compound, symmetry, lab value, functional, calculated E_gap [eV]
Rb₂TeF₆, No. 225, -, hybrid DFT (HSE06), 5.3
chalcopyrite AgInSe₂, No. 122, "band gap 1.24 eV (chalcopyrite, direct)", hybrid DFT (HSE06), 0.9